{"formula": "Ni2Si3", "sg": "#194", "case": "Pt_Ni, substitution level 1/12", "xc": "HSE06 hybrid DFT", "density of states within about 0.4 eV of the Fermi level [states/eV per atom]": 0.215}
{"formula": "Sc5MnCu4", "sg": "P4/mmm", "case": "(110) surface, 9.0 Å film", "xc": "GGA-PBEsol", "work function [eV]": 3.57}
{"formula": "Mo2ZrB4", "sg": "#12", "xc": "GGA-PBEsol", "density of states within about 0.4 eV of the Fermi level [states/eV per atom]": 0.362}
{"formula": "InLa4Te3(100) surface", "sg": "#139", "case": "thickness t = 16.0 Å", "xc": "HSE06 hybrid DFT", "work function [eV]": 3.08}